Simulation summary

GaInCu2Se2Te2 (C2), -3% biaxial strain in the (001) plane by r2SCAN+rVV10 => computed band gap 0.25 eV